Calculated properties

Formula & Space group & Method & n_∞ & ε_inf & 589 nm refractive index & Long-wavelength refractive-index anisotropy & Birefringence Δn at 589 nm & V_d \\
\hline
RbCoIrCl6 & C2 & r2SCAN+U+rVV10 shifted to the HSE06 gap & 1.82 & 3.30 & 1.86 & 0.046 & 0.058 & 27 \\